Simulation summary

1. CdTe (cadmium telluride), Cu interstitial defect: HSE06 shortest Cu–Te bond length, q = +1 2.64 Å